{"compound": "gallium(III) nitride", "system": "N vacancy next to a Si substitutional on Ga, spin-polarized, total moment 0 μB at charge state +2 and 1 μB at charge state +1", "method": "DD-r²SCAN", "remark": "the pair isn't bound at some charges", "mass-weighted displacement ΔQ between charge states +2 and +1 [amu^½ Å]": 2.52, "maximum atomic displacement between charge states +2 and +1 [angstrom]": 0.14}